DFT results

Calculations on the gas-phase reaction La(dmamp)3 → La(dmamp)2 + dmamp (dmamp: 1-dimethylamino-2-methyl-2-propoxo) with PBE0-D3(BJ) yield a La-O bond length to the leaving ligand in the reactant of 2.240 angstrom, a La-N bond length to the leaving ligand in the reactant of 2.843 angstrom, a total bond order to the leaving ligand (Wiberg-Mayer analysis) of 1.00, a Bader fragment charge of the leaving ligand before dissociation of -0.73 e and an electronic bond dissociation energy without fragment relaxation of 542 kJ mol⁻¹.

Calculations on the gas-phase reaction La(thd)3 → La(thd)2 + thd (thd: 2,2,6,6-tetramethyl-3,5-heptanedionato) with PBE0-D3(BJ) yield a La-O bond length to the leaving ligand in the reactant of 2.388 angstrom, a total bond order to the leaving ligand (Wiberg-Mayer analysis) of 0.93, a Bader fragment charge of the leaving ligand before dissociation of -0.77 e and an electronic bond dissociation energy without fragment relaxation of 597 kJ mol⁻¹.

Calculations on the gas-phase reaction LaCl3(OH2) → LaCl3 + H2O with PBE0-D3(BJ) yield a La-O bond length to the leaving ligand in the reactant of 2.537 angstrom, a total bond order to the leaving ligand (Wiberg-Mayer analysis) of 0.33, a relaxed bond stiffness (inverse compliance) of the bond being cleaved of 63 N/m, a Bader fragment charge of the leaving ligand before dissociation of 0.05 e and an electronic bond dissociation energy without fragment relaxation of 100 kJ mol⁻¹.